We ran r²SCAN on RhZnAl [I4mm] and found that its formation energy from the elements is -0.62 eV per atom.
When Ag₂Te₃ [C2/c] is calculated with r2SCAN+rVV10, the formation energy from the elements is -0.01 eV per atom.